Simulation summary

compound, system, theory, remark, ⁶⁷Zn quadrupole coupling constant (C_Q) [MHz]
amorphous InGaZnO4 (cooled at 3 K/ps), "Zn atom (bonded to 4 O at 1.89 to 2.06 Å) (the higher in coupling of 2 such), defect-free, quenched sample 4", HSE06 on r2SCAN geometries, such values missed their lab check; a learned potential made the glass, -22.3